{"formula": "cubic NiAl (nickel monoaluminide)", "sg": "#221", "case": "atomic N_ads on the (110) face, bulk-terminated (5 4 -1) vicinal surface with [1-11] steps and 10.5 Å wide terraces, N in a step site with 9.9 Å of step per N, coordinated to 1 Al of the step edge, 1 Al of the terrace, 1 Ni at the foot of the step and 1 Al at the foot of the step", "xc": "RPBE on rescaled PBEsol geometries", "remark": "not checked against measurements", "ΔE vs. lowest-energy terrace site [eV]": -0.27}
{"formula": "hexagonal Ru (ruthenium)", "sg": "#194", "case": "atomic B_ads on the (0001) face, unreconstructed (01-19) vicinal with alternating A/B steps and terraces 10.5 Å wide on average, close-packed B-type step with triangular microfacet, B coverage one per 8.1 Å of step length, step-site B in an hcp hollow coordinated to 1 foot Ru and 2 terrace Ru", "xc": "r2SCAN+rVV10 on rescaled PBEsol geometries", "remark": "not checked against measurements", "ΔE vs. lowest-energy terrace site [eV]": -0.16}
{"formula": "cubic Cu (copper)", "sg": "#225", "case": "atomic I_ads on the (111) face, surface: vicinal (557) (no reconstruction), step: type A (close-packed, square microfacet), terrace width: 12.4 Å, coverage: 1 I per 7.6 Å of step, site: terrace-center hcp, coordination: 3 terrace Cu", "xc": "RPBE on rescaled PBEsol geometries", "remark": "not checked against measurements", "ΔE vs. lowest-energy terrace site [eV]": 0.03}